DFT results

Crystal; Symmetry; Case; Method; Remark; Result
beta-TaNO; P21/c, No. 14; -0.8% equibiaxial strain in (010); DFT (r2SCAN); -; "energy relative to the unstrained cell 2.171 meV/atom; mean in-plane stress, positive in tension -4.140 GPa"
Au4Si; I-42m; -4.5% uniaxial strain along [110]; DFT (r2SCAN); doubtful; energy relative to the unstrained cell 4.943 meV/atom
cubic BAs; F-43m; +5.4% shear strain between [110] and [001]; BEEF-vdW; -; "energy relative to the unstrained cell 18.36 meV/atom; shear stress 7.740 GPa"
Ga3In2P2As3; Imm2, No. 44; -2% equibiaxial strain in (001); DFT (r2SCAN); -; "energy relative to the unstrained cell 6.870 meV/atom; mean in-plane stress, positive in tension -2.363 GPa"
In4AsPSb2; I-4; +1% uniaxial strain along [001]; DFT (r2SCAN); -; "energy relative to the unstrained cell 0.458 meV/atom; uniaxial stress, positive in tension 0.479 GPa"
AgY2Cd; P4/mmm, No. 123; +2.4% equibiaxial strain in (001); DFT (r2SCAN); doubtful; energy relative to the unstrained cell 8.116 meV/atom
GaPOS3; P1, No. 1; uniaxial [001] strain of -2.4%; DFT-PBEsol; -; "energy relative to the unstrained cell 1.080 meV/atom; uniaxial stress, positive in tension -0.681 GPa"
PdTe2; P-3m1; -0.75% uniaxial strain along [0001]; PET-OMat-S (machine-learned potential); -; "energy relative to the unstrained cell 0.151 meV/atom; uniaxial stress, positive in tension -0.353 GPa"